Computed values

Compound; Functional; Remark; ΔE_sub of C relative to the most stable C state there [eV]; Energy penalty for interstitial occupancy by C relative to its most stable state there [eV]
carbon diffusion along the (10-13)[1-210] symmetric tilt grain boundary in hexagonal close-packed ruthenium; r2SCAN; this method missed its lab check; 2.66; 0.00